Computed values

Calculations on CaPdGaGe [R3m] with vdW-DF2 yield an atomic volume of 23.1 Å3/atom.
Calculations on CoNiInSb [Pmma] with LDA (remark: doubtful; without LO-TO splitting) yield a highest Γ-point phonon frequency of 268 cm-1.
Calculations on BaTl$_{2}$O$_{4}$ [Cmcm] (+0.5% uniaxial strain along [001]) with r2SCAN yield an E$_{strain}$ of 0.097 meV/atom and a uniaxial stress (+ tensile, − compressive) of 0.481 GPa.
Calculations on CaLaIr$_{4}$As$_{4}$ [P4/mmm] (+3% biaxial strain in the (001) plane) with r2SCAN yield an out-of-plane strain ε$_{⊥}$ for the (001) orientation of -3.839 %.
Calculations on FeCo$_{4}$Pt$_{6}$Zn [Pmm2] with PBEsol yield an atomic volume of 13.2 Å3/atom.
Calculations on In$_{6}$PSb$_{5}$ [Pmmm] with PBEsol yield an atomic volume of 25.0 Å3/atom.
Calculations on scheelite-type PWO [I4$_{1}$/a] with r2SCAN yield a m$_{e}$* of 1.02 m_e.
Calculations on Mg8SSe7 [P3m1] with rev-vdW-DF2 yield a theoretical energy gap of 2.65 eV.
Calculations on C$_{4}$H$_{6}$AuF$_{6}$N$_{2}$P [Pa$\bar{3}$] (-1% uniaxial strain along [110]) with r2SCAN+D3(BJ) yield a uniaxial stress (+ tensile, − compressive) of -0.173 GPa.
With r2SCAN, we obtain for Mg$_{3}$SnZn$_{3}$O$_{7}$ [R3m] an E$_{form}$ of -2.05 eV per atom.
With HSE06+D3, we obtain for C$_{2}$HgN$_{2}$Se$_{2}$ [C2/m] a shortest C nearest-neighbour distance of 1.163 Å and a longest center-to-vertex distance in the C coordination polyhedron of 1.163 Å.
Calculations on CdHg$_{2}$ZnS$_{4}$ [P1] with MGGAC yield a theoretical energy gap of 1.32 eV.
Calculations on Pb4CdSeTe4 [I4/mmm] with B3LYP yield an energy at which optical absorption first reaches 10 per micrometre of 2.053 eV, a reflectivity at 589 nm of 51.71 %, a real refractive index (589 nm) of 6.047, an Im(ñ) at 589 nm of 0.657, a real refractive index (193 nm) of 1.036 and an Im(ñ) at 193 nm of 1.575.
With PBEsol, we obtain for ZrSnSe$_{2}$S$_{2}$ [P$\bar{4}$] (+0.8% biaxial strain in the (110) plane) an atomic volume of 29.2 Å3/atom.
Calculations on Al$_{5}$N$_{3}$As$_{2}$ [C2] with PBEsol yield a bulk elastic modulus of 129 GPa.
With r2SCAN, we obtain for indium arsenate [P2$_{1}$/c] a bulk elastic modulus of 197 GPa.
Calculations on Sc5AgAu4 [P4/mmm] with r2SCAN yield an E$_{form}$ of -0.76 eV per atom.
With PBEsol, we obtain for orthorhombic zinc germanium nitride (+2% uniaxial strain along [001], other dimensions held) a hole effective mass m$_{h}$* harmonically averaged over directions of 0.468 m_e, an E$_{strain}$ of 4.952 meV/atom and a uniaxial stress (+ tensile, − compressive) of 7.149 GPa.
Calculations on AlBNAs [P3m1] with revTPSS (remark: doubtful: it includes the strain energy of another functional's geometry) yield an E$_{form}$ of -0.32 eV per atom.
With TM, we obtain for Mn$_{2}$Co$_{5}$Pt [P4mm] (+3% biaxial strain in the (110) plane) a magnetic moment per atom of 1.99 μB/atom.
With PBEsol, we obtain for UFe2P2 [No. 129] (+1% biaxial strain parallel to (001)) a lowest zone-centre optic mode frequency (negative when imaginary) of 70.87 cm-1.
Calculations on Bi$_{2}$TeO$_{6}$ [Cmce] (-1% biaxial strain in the (100) plane) with r2SCAN yield a theoretical minimum direct band gap of 2.058 eV.
Calculations on LaCu5 [F-43m] with PET-OMAD-S (machine-learned potential) yield a polycrystalline longitudinal elastic wave velocity v$_{l}$ of 4.169 km s⁻¹, a polycrystalline transverse sound velocity of 1.954 km s⁻¹ and an elastic Debye temperature θ$_{D}$ of 266.4 K. As measured, LaCu5 (Haucke compound, P6/mmm) has a Debye temperature of 258.9 K (polycrystal, calorimetric, low-temperature calorimetry).
Calculations on GeCSn$_{6}$ [Cmm2] with PBEsol yield a theoretical energy gap of 0.00 eV.